{"formula": "Al(CH3)2Cl adsorbed on Al/Co-terminated CoAl(110) precovered with 6.6 Cl per nm²", "case": "0.91 nm² cell", "xc": "r2SCAN+rVV10//rev-vdW-DF2", "remark": "the same calculation in rev-vdW-DF2 missed its lab check on clean surfaces; the energy of spin polarization is rev-vdW-DF2's; an adsorbed state may be short-lived; the slab's lower magnetic state isn't used", "adsorption energy E_ads (negative = bound) [eV]": -0.50}
{"formula": "hexagonal La2O3", "sg": "P-3m1", "case": "vanadium (V, which isn't a vacancy) on La's site, charge 0, spin 1, about C3v symmetry", "xc": "r2SCAN on HSE06 geometries", "net spin magnetization summed over all La sites [electrons]": 0.03, "net spin magnetization summed over all O sites [electrons]": 0.13, "net spin magnetization summed over all V sites [electrons]": 1.83}